DFT results

DFT (r2SCAN) gives monoclinic Ti13Mn5Cu6O4 (Cm, monoclinic) a magnetization M of 0.07 μB/atom.
r2SCAN+U gives monoclinic CuCdO2 (P2/c, monoclinic) a magnetization M of 0.03 μB/atom.
r2SCAN+rVV10 gives monoclinic Cu2ZnSnO4 (P2/c, monoclinic) a magnetization M of 0.00 μB/atom.
DFT (r2SCAN) predicts that orthorhombic CaSc2O4 (Cmcm, orthorhombic) has a magnetization M of 0.00 μB/atom.
DFT (r2SCAN) predicts that orthorhombic FeCo2Sn3 (Cmmm, orthorhombic) has a magnetization M of 0.00 μB/atom.
DFT (r2SCAN) predicts that SrIn2Bi (P4/mmm) has a magnetization M of 0.00 μB/atom.
r2SCAN+rVV10 gives AgCo2InTe6 (Cm) a magnetization M of 0.00 μB/atom.
r2SCAN+rVV10 predicts that trigonal ScInSe3 (P3m1, trigonal) has a magnetization M of 0.00 μB/atom.
DFT (r2SCAN) predicts that monoclinic Mn5Al2Si3 (P21, monoclinic) has a magnetization M of 1.22 μB/atom.
r2SCAN+rVV10 predicts that sinhalite (MgAlBO4) has a magnetization M of 0.00 μB/atom.
hybrid DFT (HSE06) predicts that hexagonal Li4Mn3Sn2O9 (P63cm, hexagonal) has a magnetization M of 0.00 μB/atom.
DFT (r2SCAN) predicts that orthorhombic NaNi4O8 (Cmcm, orthorhombic) (remark: the magnetic order is undecided) has a magnetization M of 0.08 μB/atom.
r2SCAN+rVV10 predicts that tetragonal SnIrO4 (I41md, tetragonal) (remark: the magnetic order is undecided) has a magnetization M of 0.17 μB/atom.
DFT (r2SCAN) gives monoclinic SrMo2O6 (P21/c, monoclinic) a magnetization M of 0.00 μB/atom.
DFT (r2SCAN) predicts that Al2ZrN3 (Immm) has a magnetization M of 0.00 μB/atom.
r2SCAN+rVV10 predicts that tetragonal AgCuPtS2 (P-4m2, tetragonal) has a magnetization M of 0.00 μB/atom.
DFT (r2SCAN) gives orthorhombic GeVO4 (Cmmm, orthorhombic) a magnetization M of 0.00 μB/atom.
r2SCAN+rVV10 gives In2TeS5 (P21/c) a magnetization M of 0.00 μB/atom.
r2SCAN+rVV10 predicts that cubic MoFeGe (F-43m, cubic) has a magnetization M of 0.00 μB/atom.
DFT (r2SCAN) gives orthorhombic ordered Mg0.5Zn2.5Os (Amm2, orthorhombic) a magnetization M of 0.00 μB/atom.
DFT (r2SCAN) predicts that tetragonal Ba3ScInN4 (P4/nmm, tetragonal) has a magnetization M of 0.00 μB/atom.
r2SCAN+U predicts that rhombohedral TiO (R-3, rhombohedral) has a magnetization M of 0.00 μB/atom.
r2SCAN+rVV10 predicts that tetragonal Hg2GeBi4 (I4/mmm, tetragonal) has a magnetization M of 0.00 μB/atom.
DFT (r2SCAN) gives YZrNi2Si2 (P21/m) a magnetization M of 0.00 μB/atom.